Simulation summary

With DFT-r2SCAN, we obtain for copper incorporated on the aluminum sublattice in rhombohedral lanthanum aluminate in R-3c (μ_tot(q = -1) = 1 μB, μ_tot(q = -2) = 0 μB) (remark: such values missed their lab check) a relaxation energy (charge -1, from the geometry of charge -2) of 1.04 eV, a Huang Rhys factor (charge -1, from the geometry of charge -2) of 26, an effective phonon energy (charge -1, along the -1/-2 configuration coordinate) of 33 meV, a relaxation energy (charge -2, from the geometry of charge -1) of 0.96 eV, a Huang Rhys factor (charge -2, from the geometry of charge -1) of 25 and an effective phonon energy (charge -2, along the -1/-2 configuration coordinate) of 31 meV. With r2SCAN+rVV10, we obtain for the band of the scissor of NH2 bonded to Si (6 modes per cell) at the reacting site before the step N-H* + HfBr4 → N-HfBr3* + HBr on β-phase Si3N4 (0001) surface with areal densities of 6.0 NH2/nm² and 6.0 NH/nm² (computational cell 1.5 nm² in area) (remark: such values missed their lab check in r2SCAN+rVV10) a harmonic wavenumber (intensity-weighted mean) of 1534 cm-1 and a harmonic wavenumber with D in place of H of 1153 cm-1. Calculations on interstitial O near the Al2O3/Al0.25Ga0.75N(0001) interface (4.8 Å into the Al0.25Ga0.75N from interface 1, the Ga face, (0001), of Al0.25Ga0.75N against Al2O3, bonded to 2 Al + 2 Ga at charge +2, bonded to 3 Al at charge -2) with DFT-HSE06 (remark: one site in one model; the defect moves or rebonds away from this site; this method missed its lab check) yield an isotropic N-14 hyperfine coupling of the atom with the most spin (charge state +1) of 25.8 MHz. With rev-vdW-DF2//r2SCAN+rVV10, we obtain for MoO2Cl2 adsorption complex on hydroxylated m-ZrO2(-111) (2.3 terminal OH/nm², 2.3 bridging OH/nm², 2.3 H2O/nm²) (molecularly adsorbed at 0.75 per nm²) (remark: not checked against measurements; a bond of the surface opens) an adsorption energy (negative if bound) of -1.83 eV. Calculations on a surface Cu atom (bonded to O, and to O of the adsorbate; 0.6 Å below the adsorbate-free surface's top heavy atom) beside intact adsorbed EtOH on bare Cu2O(111) (coverage 0.81 per nm²) with PBEsol ΔSCF on r2SCAN+rVV10 geometries (remark: its lab check passed, but had no case like this; another termination may be more stable; the surface is metastable, as it has a lower form; includes a rearrangement of the slab; less sure for a transition metal in a compound) yield a core-level Cu 2p3/2 binding-energy shift (relative to the substrate's own line) of 0.28 eV. With DFT-HSE06, we obtain for single-layer h-BN (no substrate) with Bi_B next to V_N (remark: such values missed their lab check) a transition level above valence band (+1/0) of 1.76 eV, a transition level relative to the vacuum level (+1/0) of -4.81 eV, a transition level above valence band (0/-1) of 3.79 eV and a transition level relative to the vacuum level (0/-1) of -2.78 eV. With r2SCAN+rVV10//rev-vdW-DF2, we obtain for the dissociation of adsorbed SiCl2 into adsorbed SiCl and Cl on the F-covered, Si-terminated Mo3Si(110) surface (14.8 F nm⁻²) (slab area 1.35 × 10⁻¹⁴ cm² per cell) (remark: the same calculation in rev-vdW-DF2 missed its lab check on clean surfaces' barriers; the layer has a lower arrangement that the search missed; the barrier may be too high, as the path starts above the reactants' lowest state; the surface itself rearranges; counts from the reactant's rearranged layer; the top may be too high, as its layer is in a higher form than the reactant's; may include a further rebuilding of the surface; any barrier to entering the layer is left out; only an estimate, as no saddle converged) an energy of the transition state relative to the gas-phase reactant of -0.88 eV. With PBEsol ΔSCF on HSE06 geometries, we obtain for an O atom (bonded to 3 Hf at 2.03 to 2.24 Å; 2.5 Å from the defect's centre; 3.3 Å into the amorphous HfO2 from the interface) at an O vacancy (charge 0; 1.9 Å into the amorphous HfO2 from the interface) in a stack of HfO2 on InGaZnO4 (both amorphous) (remark: atoms' shifts narrowly missed their lab check; one small model of the interface; includes a wider rearrangement of the stack; atoms move off their sites; the carrier is trapped on other atoms nearby) a core-level O 1s binding-energy shift (relative to the same atom without the defect) of 0.39 eV, an initial-state part of the O 1s shift (relative to the same atom without the defect) of 0.43 eV and a final-state (screening) part of the O 1s shift (relative to the same atom without the defect) of -0.04 eV. With DFT-r2SCAN, we obtain for interstitial Cl in amorphous In-Ga-Zn oxide (In:Ga:Zn = 1:4:1) (at a site where it rests at charge -1 as a chloride ion, with Cl bonded to Zn at 2.43 Å, In at 2.83 Å, In at 3.00 Å, Fermi level at the conduction band minimum, against ½Cl2) (remark: a learned potential made the glass; not checked against measurements; one site in one model) a formation energy (charge -1) of -0.71 eV. Calculations on an O vacancy near an interface of the HfO2/SiO2/Si(110) stack (within the amorphous SiO2 layer adjoining the upper (110) silicon surface, at a distance of 0.2 Å from interface 1, 2 Si in the site's first shell) with DFT-HSE06 (remark: one site in one model) yield a net spin moment (charge state -2) of 0.00 μB and a shortest distance across the vacancy, Si-Si (charge state -2) of 3.62 Å. Calculations on the aqueous-phase reaction of HF2⁻ with SiH2(SiH3)-SiH3 (Si cluster model) that breaks the Si-Si bond (4 added explicit waters, c(etchant) = 1 mol/L, along the associative path) with PBE0-D3(BJ)/SMD//B3LYP-D4 (remark: this method missed its lab check; the change with temperature is unreliable) yield a log10 of the Eyring rate per bond in s⁻¹ (80 °C, 1 mol/L of etchant) of -4.6. With r2SCAN+rVV10, we obtain for polar o-Hf0.25Zr0.75O2 with 6.25% of the cations replaced by Y and 1.56% of the O sites left vacant as compensation (zero stress, one Zr23Hf7Y2O63 SQS supercell, best unconstrained minimum-energy path found for switching 32 f.u.) a volume per cation site (at the transition state) of 34.04 Å³ and a calculated band gap (at the transition state) of 4.20 eV. Calculations on iridium incorporated on the gallium sublattice in GaAl7N8 in Cm (chemically ordered alloy) with DFT-HSE06 (remark: a charge may not be stable) yield a lowest stable charge of -3 e. Calculations on gaseous ZrH2Cl (name: chlorodihydridozirconium) with binary-encounter-Bethe (BEB) theory on G0W0 levels//ωB97X-D3(BJ) (remark: not checked against measurements; a structure keeps a stray imaginary mode) yield a total electron-impact ionization cross section at 50 eV of 9.57 Å², a total electron-impact ionization cross section at 70 eV of 9.70 Å², a total electron-impact ionization cross section at 100 eV of 9.14 Å², a total electron-impact ionization cross section at 200 eV of 6.94 Å², a total electron-impact ionization cross section at 500 eV of 3.95 Å² and a total electron-impact ionization cross section at 1000 eV of 2.36 Å². With ωB97X-D3(BJ), we obtain for the transition state for the gas-phase protolysis reaction SnCl4 + H2O2 → Sn(OOH)Cl3 + HCl (singlet pathway) a Sn-Cl distance (breaking bond) of 2.76 Å, a Sn-Cl Mayer bond order (breaking bond) of 0.46, a H-O distance (breaking bond) of 1.33 Å, a H-O Mayer bond order (breaking bond) of 0.30, a Sn-O distance (forming bond) of 2.06 Å and a Sn-O Mayer bond order (forming bond) of 0.70. Calculations on osmium incorporated on the magnesium sublattice in magnesium oxide (charge +1, spin 1/2, about D4h symmetry) with DD-PBE0 on HSE06 geometries yield a net spin on all the Mg atoms of 0.00 electrons, a net spin on all the O atoms of 0.20 electrons and a net spin on all the Os atoms of 0.80 electrons.